With HISS, we obtain for AuIrSn₄(1 0 1) (No. 123) (7.5 Å thick layer) (remark: doubtful: it includes the strain energy of another functional's geometry) a specific surface energy of 0.6 J/m2. With HSEsol, we obtain for the (100) surface of PuOBr (P4/nmm) (4.0 Å film) (remark: doubtful: it includes the strain energy of another functional's geometry) a specific surface energy of 0.4 J/m2. With r2SCAN+D3(BJ), we obtain for Rb₄SSe(1 0 1) (No. 123) (18.0 Å thick layer) a specific surface energy of 0.2 J/m2. With HSEsol, we obtain for the (110) surface of YSc2Pd3 (P4/mmm) (7.1 Å film) (remark: doubtful: it includes the strain energy of another functional's geometry) a specific surface energy of 1.3 J/m2. With MACE-MPA-0 (machine-learned potential), we obtain for GeMn₅(1 0 0) (No. 65) (3.7 Å thick layer) a specific surface energy of 2.1 J/m2. Calculations on the (10-10) surface of KNa2 (P63/mmc) (12.7 Å film) with DFT (PBEsol) yield a specific surface energy of 0.2 J/m2. Calculations on the (110) surface of Rh4PdAl5 (P4/mmm) (8.3 Å film) with SevenNet-0 (machine-learned potential) yield a specific surface energy of 1.6 J/m2. With PET-OMAD-S (machine-learned potential), we obtain for IrPt₂(10-10) (No. 164) (16.7 Å thick layer) a specific surface energy of 2.1 J/m2. With SCAN+rVV10, we obtain for AlCo₂Si(1 1 0) (No. 123) (11.4 Å thick layer) (remark: doubtful: it includes the strain energy of another functional's geometry) a specific surface energy of 2.4 J/m2. With r2SCAN+rVV10, we obtain for the (111) surface of Ni6In2N (Fm-3m) (17.3 Å film) a specific surface energy of 1.6 J/m2. Calculations on CoFe₄NiPd₂(1 1 0) (No. 99) (9.4 Å thick layer) with DFT (PBEsol) yield a specific surface energy of 2.3 J/m2. With PET-OMat-S (machine-learned potential), we obtain for NiSn₃(0001) (No. 176) (7.9 Å thick layer) a specific surface energy of 0.4 J/m2. Calculations on CsLaSTe(11-20) (No. 160) (11.2 Å thick layer) with PET-MAD-S 1.6 (machine-learned potential) yield a specific surface energy of 0.5 J/m2. With vdW-DF-cx, we obtain for the (001) surface of BaAuBiSe3 (P21/m) (9.1 Å film) (remark: doubtful: it includes the strain energy of another functional's geometry) a specific surface energy of 0.5 J/m2. Calculations on the (100) surface of Ti6IrCo (I4/mmm) (8.5 Å film) with PET-OMat-S (machine-learned potential) yield a specific surface energy of 1.6 J/m2. Calculations on InPt₃(0001) (No. 194) (6.9 Å thick layer) with DFT-LDA (remark: doubtful: it includes the strain energy of another functional's geometry) yield a specific surface energy of 1.7 J/m2.